First-principles data

vdW-DF run on La-Ni-Co-Sn compound LaNiCoSn₂ (P4/nmm, no. 129) finished: DOS within ~0.2 eV of EF = 0.721 states/eV per atom, spin polarization P close to the Fermi level = 4.93 %, max. atomic spin moment ms = 0.686 Bohr magnetons
optB86b-vdW run on Pt-Ni-Ru compound Pt₂NiRu₃ (R3m, no. 160), at the lattice parameters of Pt₂NiAl₃ finished: DOS within ~0.2 eV of EF = 1.240 states/eV per atom
DFT (PBEsol) run on Ba-Co-Bi compound BaCoBi₂ (Cmcm, no. 63) finished: DOS within ~0.2 eV of EF = 0.674 states/eV per atom, spin polarization P close to the Fermi level = -9.72 %, max. atomic spin moment ms = 0.354 Bohr magnetons
LDA (VWN) run on BaCa2NP (P4/mmm), on the lattice of SrCa2NP finished: DOS within ~0.2 eV of EF = 0.152 states/eV per atom
MGGAC run on Ru-Rh-Co compound RuRhCo₆ (Pmm2, no. 25), (001)-plane biaxial strain: +2% finished: DOS within ~0.2 eV of EF = 0.958 states/eV per atom, spin polarization P close to the Fermi level = -40.36 %, max. atomic spin moment ms = 1.992 Bohr magnetons
DFT (PBEsol) run on In-Cd compound In₄Cd₃ (R-3m, no. 166), at a pressure of 4.5 GPa (remark: doubtful) finished: DOS within ~0.2 eV of EF = 0.392 states/eV per atom
SG4 run on Ti-Ru-Cu compound Ti₃Ru₂Cu (P4/mmm, no. 123) finished: DOS within ~0.2 eV of EF = 0.712 states/eV per atom
rev-vdW-DF2 run on hafnium zirconium tantalum sulfide (HfZrTaS₆) (P3m1, no. 156), at the lattice parameters of HfZrTaSe₆ finished: DOS within ~0.2 eV of EF = 0.323 states/eV per atom
DFT (r2SCAN) run on Pb₂CSn (Ama2, no. 40), (001)-plane biaxial strain: +0.5% finished: DOS within ~0.2 eV of EF = 0.298 states/eV per atom, energy difference ΔE with respect to the unstrained lattice = 0.303 meV per atom, avg. in-plane stress (+ = tension) = 0.483 GPa
DFT (PBEsol) run on Hg₂Mn₂STe₃ (Pmmm, no. 47) finished: DOS within ~0.2 eV of EF = 0.401 states/eV per atom, spin polarization P close to the Fermi level = 21.68 %, max. atomic spin moment ms = 4.171 Bohr magnetons
OFR2 run on Ag2TlFeS4 (I-4) finished: DOS within ~0.2 eV of EF = 0.340 states/eV per atom, spin polarization P close to the Fermi level = 0.90 %, max. atomic spin moment ms = 3.418 Bohr magnetons
DFT (r2SCAN) run on TaMoSi₃C₅ (P3m1, no. 156) finished: DOS within ~0.2 eV of EF = 0.299 states/eV per atom